Calculated properties

Fe3PtPdNi [#25]; revPBE; computed band gap 0.00 eV
Sn [#225]; PBEsol+SOC; density of states within about 0.2 eV of the Fermi level 0.533 states/eV per atom
W2SSe2Te [#8], +2.4% [001]/[010] shear strain; rev-vdW-DF2; energy relative to the unstrained cell 2.791 meV/atom; shear stress 1.748 GPa
In2BSb2As [Imm2]; DFT (PBEsol); computed band gap 0.00 eV
HfNbCN [#160]; WC; density of states within about 0.2 eV of the Fermi level 0.337 states/eV per atom; mean Fermi velocity 6.661 10⁵ m/s
Ga4AlP5 [R3m], +6.75% shear strain between [11-20] and [1-100]; HSE06 hybrid DFT; computed smallest direct gap 2.372 eV
InAl2Sb3 [#156]; PBE+D3; volume 31.8 Å³ per atom
GaAlP2 [#115]; DFT (PBEsol); static dielectric constant 11.6